First-principles data

Q: What does rev-vdW-DF2 give for the step in which adsorbed WHO2Cl and adsorbed H react to give adsorbed WO2Cl and adsorbed H2 on W(110) (remark: this method puts whole depositions too far uphill)?
A: The reaction energy (each species adsorbed separately) is 0.57 eV.